First-principles data

OH/NH-terminated β-Si<sub>3</sub>N<sub>4</sub>(0001) (6.0 OH/nm², 6.0 NH/nm²), etch step (*N)2(*NH)Si(OH) + HF(g) + HF(g) → (*N)2SiF(OH)···*NH2 + HF(g) (HF adding across the Si-N back bond (to *NH), with a second HF as the proton's relay), 1.50 nm² cell / RPBE//r²SCAN+rVV10 (remark: not checked against measurements; the surface is metastable, as it has a lower form) / co-adsorption energy of the two reactant molecules (negative if bound): -0.48 eV / overall reaction energy (isolated reactants to isolated products): 0.92 eV / ΔE<sub>rxn</sub> (separated reactants → separated products, best site found): 0.84 eV / ΔE<sub>rxn</sub> from isolated reactants to adsorbed products (before desorption): 0.57 eV / desorption energy of the gas-phase product: 0.35 eV
amorphous SiO<sub>2</sub> with a surface F coverage of 4.1 nm⁻², etch step (*O)2SiF2 + HF(g) + H2O(g) → (*O)SiF3 + *OH + H2O(g) (HF breaking the Si-O back bond, with H2O as the proton's relay), at the Si that starts bonded to F at 1.56, F at 1.58, O at 1.60 and O at 1.61 Å, whose 1.61 Å bond breaks, 1.45 nm² cell / rev-vdW-DF2//r²SCAN+rVV10 (remark: not checked against measurements; one patch of a glass that a learned potential made; one site of one small amorphous model; the surface is metastable, as it has a lower form) / co-adsorption energy of the two reactant molecules (negative if bound): -0.98 eV / overall reaction energy (isolated reactants to isolated products): -0.30 eV / ΔE<sub>rxn</sub> from isolated reactants to adsorbed products (before desorption): -0.88 eV / desorption energy of the gas-phase product: 0.58 eV
InP(100)-(2×2), ending in P dimers with one H each, etch step *In + *PH + HCl(g) + H2O(g) → *In-Cl + *PH-H + H2O(g) (HCl splitting its H-Cl bond over In and PH, with H2O as the proton's relay), 1.39 nm² cell / HSE06-D3(BJ)//r²SCAN+rVV10 (remark: not checked against measurements) / co-adsorption energy of both molecules before reaction (negative if bound): -0.91 eV / overall reaction energy, separated reactants to separated products: -0.95 eV / energy of reaction from the isolated reactants to the adsorbed products, without desorption: -1.12 eV / desorption energy (E<sub>des</sub>) of the gas-phase product: 0.17 eV
H-terminated Si(100)-(2×1), one H per dimer atom, etch step (*Si)2(*SiH)SiH + H2O(g) + H2O(g) → (*Si)(*SiH)SiH(OH) + *SiH + H2O(g) (H2O breaking the Si-Si back bond, with a second H2O as the proton's relay), 1.18 nm² cell / RPBE//r²SCAN+rVV10 (remark: not checked against measurements) / co-adsorption energy of both molecules before reaction (negative if bound): 0.13 eV / overall reaction energy, separated reactants to separated products: 0.40 eV / energy of reaction from the isolated reactants to the adsorbed products, without desorption: 0.46 eV / desorption energy (E<sub>des</sub>) of the gas-phase product: -0.06 eV